Ga₃InSb₄ (space group Pm, No. 6), Si substitutional on Ga (site 2 of 3), 1 of 12 replaced by LDA => computed energy of the lowest unoccupied state relative to the highest occupied state 0.000 eV
Ba3Tb2O5Cl2 (space group I4/mmm) by r2SCAN0 => computed energy of the lowest unoccupied state relative to the highest occupied state 4.326 eV, max. atomic spin moment ms 5.884 μ_B
chalcopyrite As₂GeZn (space group I4̄2d, No. 122), W substitutional on Zn, 1 of 8 replaced by r²SCAN => computed energy of the lowest unoccupied state relative to the highest occupied state 0.086 eV
Cu₂SSe₂Sn (space group Cm, No. 8) by TASK => computed energy of the lowest unoccupied state relative to the highest occupied state 0.107 eV
Co₁₂Si₇Zr₂ (space group P6̄, No. 174), Sb substitutional on Si (site 1 of 3), 1 of 14 replaced by r2SCAN+rVV10 (remark: doubtful: the moment doesn't fit the electron count, so bands are partly filled on this k-mesh) => computed energy of the lowest unoccupied state relative to the highest occupied state 0.000 eV
Bi₄Sb₂Se₃Te₆ (space group P3m1, No. 156) by rVV10 => computed energy of the lowest unoccupied state relative to the highest occupied state 0.129 eV
Ga5AlAs2Sb4 (space group Pmm2), Sn substituting for Sb (site 4 of 4), 1 in 8 by HSE06 => computed energy of the lowest unoccupied state relative to the highest occupied state 0.000 eV
KNaAl2Si2 (space group P4mm), Sn substituting for Al, 1 in 16 by LDA => computed energy of the lowest unoccupied state relative to the highest occupied state 0.000 eV
Al₆As₅P (space group P4̄m2, No. 115), neutral Al monovacancy (site 3 of 3), 48 atoms per supercell by revTPSS => computed energy of the lowest unoccupied state relative to the highest occupied state 0.000 eV
CaAl2Te4 (space group I422), Sb substituting for Te, 1 in 16 by DD-r2SCANH => computed energy of the lowest unoccupied state relative to the highest occupied state 1.144 eV, net spin magnetic moment per cell 1 μ_B, max. atomic spin moment ms 0.454 μ_B
Ag2HgSnS2Se2 (space group Fmm2) by LDA => computed energy of the lowest unoccupied state relative to the highest occupied state 0.000 eV
O₃S (space group P2₁/c, No. 14), H substitutional on O (site 1 of 3), 1 of 24 replaced by r2SCAN+D3(BJ) (remark: doubtful) => computed energy of the lowest unoccupied state relative to the highest occupied state 1.566 eV
As₂Ga₄InSb₃ (space group I4̄m2, No. 119), Te substitutional on Sb (next to 4 Ga), 1 of 15 replaced by LDA => computed energy of the lowest unoccupied state relative to the highest occupied state 0.000 eV
Al₆As₅GaP₂ (space group Imm2, No. 44), neutral Al self-interstitial, 28 atoms per supercell by WC => computed energy of the lowest unoccupied state relative to the highest occupied state 0.000 eV
In3Ga4AlSb8 (space group Cm), neutral Al-on-Sb antisite (site 7 of 8), 48-atom cell by HSE06 => computed energy of the lowest unoccupied state relative to the highest occupied state 0.000 eV
Al₃As₂GaSb₂ (space group R3m, No. 160), Ge substitutional on As (next to 4 Al), 1 of 8 replaced by WC => computed energy of the lowest unoccupied state relative to the highest occupied state 0.000 eV
Hg₂O₃Zn (space group Cmc2₁, No. 36) by r²SCAN => computed energy of the lowest unoccupied state relative to the highest occupied state 0.000 eV
CClO₂Pb (space group C2/m, No. 12), B substitutional on C, 1 of 8 replaced by r²SCAN => computed energy of the lowest unoccupied state relative to the highest occupied state 1.160 eV
Al₂Fe (space group Fddd, No. 70), neutral Al monovacancy, 48 atoms per supercell by r²SCAN (remark: doubtful: the moment doesn't fit the electron count, so bands are partly filled on this k-mesh) => computed energy of the lowest unoccupied state relative to the highest occupied state 0.000 eV
Al₅As₄Ga₃Sb₄ (space group P1, No. 1) by vdW-DF3-opt2 => computed energy of the lowest unoccupied state relative to the highest occupied state 0.025 eV
Ge₁₀SiSn (space group P3m1, No. 156) by HSE06 => computed energy of the lowest unoccupied state relative to the highest occupied state 0.109 eV
Ca₂Se₄Sn (space group Pbam, No. 55), Sb substitutional on Se (next to 4 Ca and 1 Sn), 1 of 16 replaced by HSE06 => computed energy of the lowest unoccupied state relative to the highest occupied state 0.000 eV
Hg₄Se₃Te₃Zn₂ (space group Pm, No. 6), Bi substitutional on Te (next to 4 Hg), 1 of 6 replaced by r²SCAN (remark: doubtful: the moment doesn't fit the electron count, so bands are partly filled on this k-mesh) => computed energy of the lowest unoccupied state relative to the highest occupied state 0.000 eV
In2Al4P3As3 (space group P3m1), Ge substituting for In (next to 3 As and 1 P), 1 in 8 by HSE06 => computed energy of the lowest unoccupied state relative to the highest occupied state 0.000 eV